Ga3PSb2 (space group #156) ([0001], [11-20] shear strain component = +4.5%) was studied in LDA (remark: without LO-TO splitting), where its highest phonon wavenumber at q = 0 (without LO–TO splitting) equals 349 cm⁻¹.

PbSSeSn (space group #160) (+2.4% (0001) biaxial strain) was studied in PBEsol (remark: without LO-TO splitting), where its highest phonon wavenumber at q = 0 (without LO–TO splitting) equals 217 cm⁻¹.

Within HSE06, ScPd2In2 (space group P-3m1) (remark: without LO-TO splitting) is found to have a highest phonon wavenumber at q = 0 (without LO–TO splitting) of 215 cm⁻¹.

Ga3NPSb (space group #156) (under 8 GPa pressure) was studied in r2SCAN (remark: without LO-TO splitting), where its highest phonon wavenumber at q = 0 (without LO–TO splitting) equals 612 cm⁻¹.